First-principles data

compound; symmetry; case; method; result
D019 Zr₃Al(0001) surface; -; 5.0 Å film; r²SCAN; density of states within about 0.2 eV of the Fermi level 1.854 states/eV per atom
Ni2 Pt1; Immm; -; PBEsol; "density of states within about 0.2 eV of the Fermi level 1.488 states/eV per atom; mean Fermi velocity 2.724 10⁵ m/s; spin polarisation near the Fermi level -68.03 %; largest spin moment on one atom 0.710 μB"
Ag1 Al3(111) surface; Pm3̄m; 4.7 Å film; PBEsol; density of states within about 0.2 eV of the Fermi level 0.650 states/eV per atom
Ga2Al3; C2/m; -; PBEsol; density of states within about 0.2 eV of the Fermi level 0.402 states/eV per atom
ordered Cd₀.₅Zn₀.₅(112̄0) surface; P6̄m2; 10.2 Å film; PBE; density of states within about 0.2 eV of the Fermi level 0.325 states/eV per atom
Co1 Fe2 Ni1(110) surface; P4/mmm; 8.1 Å film; PBEsol; "density of states within about 0.2 eV of the Fermi level 0.794 states/eV per atom; spin polarisation near the Fermi level -61.98 %; largest spin moment on one atom 2.878 μB"
YScAs2; P4/mmm; (110) surface, 11.2 Å film; PBEsol; density of states within about 0.2 eV of the Fermi level 0.092 states/eV per atom
Cu3 Ni2(101̄1) surface; R3̄m; 6.4 Å film; PBEsol; density of states within about 0.2 eV of the Fermi level 0.999 states/eV per atom